First-principles data

When Cl on O's site in amorphous InGaZnO4 of low density (5.53 g/cm³) (at an O site originally bonded to Zn at 2.07 Å, In at 2.09 Å, In at 2.15 Å, Zn at 2.17 Å) is calculated with HSE06 (relaxed in HSE06) (remark: a learned potential made the glass; not checked against measurements; one site in one model), the ΔE for filling V_O with ½Cl2 (q = 0 → +1, EF = E_CBM, negative if favorable) is -1.44 eV and the ΔE for filling V_O with ½Cl2 (q = +2 → +1, EF = E_CBM, negative if favorable) is -1.81 eV.